We ran a mean-field microkinetic model on r²SCAN+rVV10//rev-vdW-DF2 (worse than guessing on published processes) on thermal ALD of Rh on Rh(111) from Rh(C2H4)2Cp, then HI, then H2 (doses: 10 Pa for 2 s then 100 Pa for 10 s then 100 Pa for 10 s, with 5 s purges) (remark: this model missed its lab check; the model has no sink for the precursor's carbon, so any that stays limits growth; the slab's lower magnetic state isn't used; self-limited growth; the cycles swing, perhaps falsely, and their mean is taken) and found that its net growth per cycle (GPC) of Rh at 200 °C is 0.21 atoms/nm².

When thermal ALD of RhSi on Si-terminated MnP-type RhSi(011) (axes b < a < c) from Rh(CH2CHCH2)(CO)2, then SiH3Cl (doses: 10 Pa for 2 s then 100 Pa for 10 s, with 5 s purges) is calculated with a mean-field microkinetic model on rev-vdW-DF2 (worse than guessing on published processes) (remark: this model missed its lab check; growth from the precursor alone may be false; the model has no sink for the precursor's carbon, so any that stays limits growth; some by-products' volatility is assumed; self-limited growth, with solid SiC favoured), the net growth per cycle (GPC) of Rh at 200 °C is 2.4 atoms/nm² and the net growth per cycle (GPC) of Si at 200 °C is 3.2 atoms/nm².